bare amorphous HfO2, MoO2Cl2 adsorbed on a full inhibitor layer of (dimethylamino)trimethylsilane (bound by SiMe3(NMe2) → SiC3H9* + C2H6N*; 0.8 per nm²), 1.19 nm² cell / r2SCAN+rVV10 (remark: one patch of a glass that a learned potential made) / shortest distance from the molecule's Cl to the surface's Hf: 2.72 Å / shortest distance from the molecule's O to the surface's Hf: 2.28 Å / shortest distance from the molecule's Mo to the surface's O: 1.94 Å / height of the precursor's Mo above the undisturbed layer's top heavy atom: -1.7 Å / net Bader charge of the adsorbed molecule: -0.27 e